compound; symmetry; theory; theoretical Kane energy EP of the lowest direct interband transition [eV]
monoclinic SnTiSr2O6; P21/c; DFT (r2SCAN); 0.00